| formula | space group | method | remark | highest optical phonon frequency at Γ [cm⁻¹] |
|---|---|---|---|---|
| orthorhombic Sc₄As₃Se | Cmmm, orthorhombic | r²SCAN | without LO-TO splitting | 274 |